DFT results

Cl on O's site next to Ge on Al's site in α-Al2O3 (space group R-3c) (charge +1, spin 1/2, about C1 symmetry, nucleus: O with 3 Al at 1.85 to 2.01 Å and 1 Ge at 2.18 Å, 2.18 Å from the atom with the most spin) was studied in DD-PBE0 on HSE06 geometries (remark: this charge is never the stable one; the sign means little, as η is near 1), where its electric quadrupole interaction constant eQV_zz/h of O-17 equals -1.92 MHz.
Within r2SCAN on HSE06 geometries, a nearest-neighbor V_O–W_Hf pair in m-HfO2 (charge -2, spin 1, on the O site with 3 Hf at a mean 2.08 Å, about C1 symmetry, nucleus: O with 3 Hf at 2.05 to 2.12 Å, 3.31 Å from the atom with the most spin) (remark: the ground state is unsure) is found to have an electric quadrupole interaction constant eQV_zz/h of O-17 of -0.41 MHz and a Voronoi spin population of the atom of 0.032 electrons.